Calculated properties

| Crystal | Symmetry | Case | Method | Remark | Result |
|---|---|---|---|---|---|
| LuSbI6 | #5 | nanosheet, 2 layers thick | optB88-vdW | - | VBM depth below vacuum 6.28 eV |
| AuSbTe2 | #65 | neutral Au self-interstitial, 32-atom supercell, elemental reference states | r²SCAN+SOC | doubtful: it includes the strain energy of another functional's geometry | defect formation enthalpy ΔHf 1.32 eV |
| Ta8VCr3Fe4 | #123 | - | PET-OMat-S (machine-learned potential) | - | bulk elastic modulus 215 GPa |
| CuAl8 | - | (100) thin film, around 8 Å thick, {110} surface in the parent cubic setting, substitutional Ga on the outermost Al sites | HSE06 | doubtful | density of states within about 0.2 eV of the Fermi energy 0.281 states/eV per atom |